Computed values

With r2SCAN+rVV10, we obtain for hexagonal BiPO4 in P3121 a net moment of 0.00 μB/atom.
With Boltzmann equation in PET-OMat, on a structure that the potential relaxed and DFT didn't, we obtain for Ca2V3O8 in C2/m (temperature: 300) (remark: without scattering by spins) a lattice thermal conductivity along b at 300 K by the Boltzmann equation in a learned potential of 5.54 W/(m K) and a lattice thermal conductivity along c at 300 K by the Boltzmann equation in a learned potential of 6.77 W/(m K).